Simulation summary

Calculations on Cu2InAlO4 (space group P2/m) (+0.5% biaxial strain in the (100) plane) with PBEsol yield a m_e* of 0.56 m_0.
Calculations on K2CdTiO4 (potassium cadmium titanium oxide) (space group No. 82) with r2SCAN yield a m_e* of 0.69 m_0.
Calculations on C10H14N4O3 (space group P-1) (at 2 GPa) with HSE06+D3(BJ) (remark: doubtful: the cell isn't fully relaxed) yield a m_e* of 1.38 m_0.
With PBEsol, we obtain for SnGe2SiO8 (space group No. 65) (ε_[010] = -1.6%, uniaxial) a m_e* of 0.26 m_0.
Calculations on GeSi5 (space group No. 164) (ε_[0001] = +2%, uniaxial) with LDA (remark: doubtful: the gap is so narrow that the bands may be inverted) yield a m_e* of 0.27 m_0.
Calculations on K2NiF4-type TiSr2O4 ((001)-plane biaxial strain: +0.5%) with mBJ (remark: doubtful) yield a m_e* of 0.82 m_0.
Calculations on VNbO5 (vanadium niobium oxide) (space group No. 129) with TPSS (remark: doubtful) yield a m_e* of 1.41 m_0.
With rVV10, we obtain for CS2 (space group No. 62) a m_e* of 1.31 m_0.
With HSE06, we obtain for Li3NbS2Se2 (space group Cmm2) (+1.6% biaxial strain in the (100) plane) a m_e* of 1.72 m_0.
Calculations on Hg2PbS2Se (space group No. 36) with PBEsol yield a m_e* of 0.89 m_0.
With mBEEF, we obtain for C18H14O2Se2 (space group P-1) (remark: doubtful) a m_e* of 1.35 m_0.
With PBEsol, we obtain for Zn5In2S8 (zinc indium sulfide) (space group No. 119) (ε_[110] = +0.8%, uniaxial) a m_e* of 0.17 m_0.
Calculations on C30H18 (space group No. 15) (8 GPa) with non-SCC DFTB+LJ (tight binding) yield a m_e* of 2.22 m_0.
With r2SCAN, we obtain for AsOF (space group Cc) (+3% biaxial strain in the (100) plane, other dimensions held) a m_e* of 0.90 m_0.
With HSE06+D3(BJ), we obtain for C6H12O2 (space group P-1) (remark: doubtful) a m_e* of 3.19 m_0.
With GLLB-SC, we obtain for Li2BeSnSe4 (lithium beryllium tin selenide) (space group No. 82) (1.5 GPa) (remark: doubtful) a m_e* of 0.73 m_0.
With r2SCAN, we obtain for Zn4TaNbO9 (zinc tantalum niobium oxide) (space group No. 158) a m_e* of 0.70 m_0.
Calculations on BeMg3N2O (space group No. 123) with HISS yield a m_e* of 0.33 m_0.
With r2SCAN, we obtain for Mg2HgZnS4 (magnesium mercury zinc sulfide) (space group No. 8) a m_e* of 0.19 m_0.
Calculations on CSe2 (space group No. 136) with rev-vdW-DF2 (remark: doubtful) yield a m_e* of 1.02 m_0.
With AM05, we obtain for ZnMgSiO4 (space group No. 8) a m_e* of 0.35 m_0.
With r2SCAN, we obtain for CdTiSeO6 (space group P-31c) a m_e* of 0.59 m_0.
Calculations on Ta2O5 (tantalum oxide) (space group No. 12) with r2SCAN (remark: doubtful: it relaxed to a cell whose proportions differ from the given one's by over 8%) yield a m_e* of 0.76 m_0.
With r²SCAN+D3(BJ), we obtain for LiAgSc2Se4 (lithium silver scandium selenide) (space group No. 82) a m_e* of 1.08 m_0.